Th2Ge in I4/mcm by r2SCAN → plasma frequency 3.83 eV, r.m.s. Fermi speed 5.13 ×10⁵ m/s, product of resistivity and mean free path 18.0 ×10⁻¹⁶ Ω m², lowest Drude plasma frequency 3.44 eV, highest plasma frequency ω_p in any direction 4.52 eV, ρλ along the most favorable axis 13.9 ×10⁻¹⁶ Ω m²
tetragonal Y₂MgAg₂ in P4/mbm, #127 by r2SCAN → plasma frequency 4.05 eV, r.m.s. Fermi speed 3.77 ×10⁵ m/s, product of resistivity and mean free path 12.9 ×10⁻¹⁶ Ω m², lowest Drude plasma frequency 3.94 eV, highest plasma frequency ω_p in any direction 4.24 eV, ρλ along the most favorable axis 10.2 ×10⁻¹⁶ Ω m²